Formula & Space group & Functional & Longitudinal acoustic velocity (polycrystalline average) [km/s] & v$_t$ (polycrystal) [km/s] & Θ$_D$ (elastic) [K] & observed \\
\hline
spinel iron orthotitanate & Fd$\bar{3}$m & PET-OMat-S (machine-learned potential) & 6.614 & 2.811 & 419.4 & longitudinal speed of sound = 5.68 km/s (spinel, polycrystal), transverse speed of sound = 2.33 km/s (spinel, polycrystal) \\